## Na<sub>2</sub>Ca(PO<sub>4</sub>)F [P2<sub>1</sub>/c]
r²SCAN results
net spin moment: 0.0 μ_B/atom

## IrV7O16 [Imm2]
r²SCAN results
volume per atom: 10 Å³/atom